First-principles data

With rSCAN, we obtain for Hf substituting for Ta in CaTaFe4 (F-43m) (1 in 4) an electronic density of states near the Fermi level (within about 0.4 eV) of 0.527 states/eV per atom, a degree of spin polarisation around EF of -19.37 %, a M_tot per cell of 27.41 μB and a largest local magnetic moment (spin contribution) of 2.255 μB.
Calculations on P substituting for S (site 1 of 4) in TaMo3S8 (P-6m2) (1 in 24) with PBE+D3(BJ) yield an electronic density of states near the Fermi level (within about 0.4 eV) of 0.198 states/eV per atom.
With GGA-PBEsol, we obtain for neutral Li at an interstitial site in InB₂P₂As (I4̄m2) (30-atom cell) an electronic density of states near the Fermi level (within about 0.4 eV) of 0.148 states/eV per atom.
Calculations on a neutral Ti vacancy in TiWSi4 (F222) (36-atom cell) with PW91 yield an electronic density of states near the Fermi level (within about 0.4 eV) of 0.315 states/eV per atom.
With GGA-PBEsol, we obtain for a neutral Pt vacancy in Cu3Au-type Pt₃Zn (32-atom cell) an electronic density of states near the Fermi level (within about 0.4 eV) of 0.780 states/eV per atom.
With GGA-PBE, we obtain for Al substituting for Ge in BaPbGe2O6 (P4/mmm) (25% Al) an electronic density of states near the Fermi level (within about 0.4 eV) of 0.269 states/eV per atom.
With GGA-PBEsol, we obtain for ordered Hf₀.₅Ti₀.₅Si (Pmc2₁) an electronic density of states near the Fermi level (within about 0.4 eV) of 0.370 states/eV per atom.
Calculations on Ta₂Nb₂CuAgAl₁₀ (I4/mmm) with GGA-PBE yield an electronic density of states near the Fermi level (within about 0.4 eV) of 0.553 states/eV per atom.
Calculations on Cu₇Ni (Fm3̄m) with vdW-DF-cx yield an electronic density of states near the Fermi level (within about 0.4 eV) of 0.358 states/eV per atom.
With LAK, we obtain for a Ta dopant on a Zr site in C15 ZrV₂ (1 in 8) an electronic density of states near the Fermi level (within about 0.4 eV) of 1.890 states/eV per atom.
With GGA-PBEsol, we obtain for B substituting for C in Mo2C (Pbcn) (12.5% B) an electronic density of states near the Fermi level (within about 0.4 eV) of 0.549 states/eV per atom.
Calculations on a neutral In vacancy (11-fold site) in RbAu₄In₆ (P6̄m2) (33-atom cell) with optB88-vdW (remark: doubtful) yield an electronic density of states near the Fermi level (within about 0.4 eV) of 0.354 states/eV per atom.
Calculations on ThB₁₂ (Fm3̄m) with rVV10 yield an electronic density of states near the Fermi level (within about 0.4 eV) of 0.132 states/eV per atom.
With GGA-PBEsol, we obtain for Ga substituting for Pt (site 1 of 2) in Mo3Mn3Pt2 (P-6m2) (25% Ga) an electronic density of states near the Fermi level (within about 0.4 eV) of 0.876 states/eV per atom, a degree of spin polarisation around EF of -2.45 %, a M_tot per cell of 3.642 μB and a largest local magnetic moment (spin contribution) of 1.403 μB.
With r2SCAN+rVV10, we obtain for an As dopant on a Ge site in HfGe (P3̄m1) (25% As) an electronic density of states near the Fermi level (within about 0.4 eV) of 0.652 states/eV per atom.
Calculations on a Pb dopant on an In site in ordered In₀.₅Ga₀.₅P₀.₅Sb₀.₅ (R3m) (1 in 7) with GGA-PBE yield an electronic density of states near the Fermi level (within about 0.4 eV) of 0.184 states/eV per atom.